DFT results

Formula, Symmetry, Theory, Formation energy from the elements [eV atom⁻¹], experiment
TiVO4, "C222_1, #20", DFT-HSE06, -2.9, -
CePd2GaSi, "P4/nmm, #129", DFT-r2SCAN, -0.9, -
Ho(TeO3)Cl, "Pnma, #62", r²SCAN+rVV10, -2.4, -
NdMg2RuO6, Pc, DFT-r2SCAN, -2.5, -
Hf4NbSn3, "I4/mcm, #140", DFT-r2SCAN, -0.4, -
NiAs-type scandium monotelluride, -, r²SCAN+D4, -1.4, -
Nd3S4, I-43d, DFT-r2SCAN, -2.3, formation enthalpy = -388 kcal/mol (298 K)
tetragonal palladous oxide, -, DFT-r2SCAN, -0.6, formation enthalpy = -0.581 eV/atom